{"formula": "SiO2", "case": "film, in (110) orientation,, around 11 angstroms thick, outermost oxygen swapped out for selenium", "xc": "DFT-PBE", "electron affinity [eV]": 3.41}
{"formula": "MoSeTe", "sg": "P3m1", "case": "2D slab, 1 monolayer", "xc": "DFT-HSE06", "remark": "doubtful", "electron affinity [eV]": 4.01}
{"formula": "InAlAsSb(11-20)", "sg": "R3m", "case": "6.6 Å slab", "xc": "HSE03", "electron affinity [eV]": 4.53}
{"formula": "rutile TiO2", "sg": "P42/mnm", "case": "(110) surface, 6.4 Å film", "xc": "DFT-r2SCAN", "electron affinity [eV]": 5.04, "measured": "TiO2 (rutile, P42/mnm): electron affinity 4 eV"}
{"formula": "Hf2N2O", "sg": "C2/m", "case": "(100) surface, 17.8 Å film", "xc": "PBE0+D3(BJ)", "electron affinity [eV]": 1.96}
{"formula": "ZrSiN2F2", "case": "film, in (010) orientation,, thickness t ≈ 7 Å (ordered-cell indices)", "xc": "DFT-r2SCAN", "electron affinity [eV]": 3.00}
{"formula": "In2GaSe3", "sg": "P1", "case": "2D slab, 2 layers thick", "xc": "DFT (LDA)", "electron affinity [eV]": 4.75}
{"formula": "BaNCSCl(010)", "sg": "P2_1/m", "case": "4.6 Å slab", "xc": "HSE06@PBE", "electron affinity [eV]": 1.81}